orthorhombic Ba2PtO4 [Pbam] by HSE06 hybrid DFT => enthalpy of formation -1.74 eV per atom
rhombohedral InGa5B2N8 [R3m] by DFT-LDA (remark: doubtful: it includes the strain energy of another functional's geometry) => enthalpy of formation -0.59 eV per atom
tetragonal SrAgO2 [P4/mmm] by HSE06 hybrid DFT => enthalpy of formation -1.39 eV per atom
orthorhombic Ta3Ge2Si4 [C222] by DFT (PBEsol) => enthalpy of formation -0.48 eV per atom
hexagonal titanium nitride [P-6m2] by PET-OMat-S (machine-learned potential) => enthalpy of formation -1.47 eV per atom; vs experiment: TiN (rock-salt (B1), Fm-3m): formation enthalpy = -338 kJ/mol, or -1.75 eV/atom (293 K)
rhombohedral Ga4B3P7 [R3m] by HSE06 hybrid DFT (remark: doubtful: it includes the strain energy of another functional's geometry) => enthalpy of formation -0.23 eV per atom
Mg3Zn5S8 [P3m1] by PET-OMat-S (machine-learned potential) => enthalpy of formation -1.04 eV per atom
BSe [R-3m] by RPA@r2SCAN => enthalpy of formation -0.29 eV per atom
monoclinic Cr4AlInB4 [C2/m] by HSE06 hybrid DFT => enthalpy of formation 0.13 eV per atom
AgRhCu3 [P2/m] by HSE06 hybrid DFT => enthalpy of formation 0.15 eV per atom
cubic Li3Zn [Fm-3m] by r2SCAN meta-GGA => enthalpy of formation -0.08 eV per atom
orthorhombic Hf2AuB2 [Cmmm] by DFT (PBEsol) => enthalpy of formation -0.80 eV per atom